Calculated properties

According to r2SCAN molecular dynamics, the recoil ejection of AlF from the surface of fluorinated α-Al2O3(0001), with 15.3 bridging F per nm² (kick along the outward normal to the group AlF as a whole with ligands that it shared with its neighbours, which has 3 Al-O, 2 Al-F and 1 F-Al bonds to the surface and whose Al lies 0.84 Å below the highest atom, 1.37 nm² cell at 0 K) (remark: not checked against measurements) has an estimated kinetic energy of outward center-of-mass motion of escaped AlF₃ for a recoil of 12.36 eV of 3.50 eV and an estimated kinetic energy of outward center-of-mass motion of escaped AlF₃ for a recoil of 19.74 eV of 7.72 eV.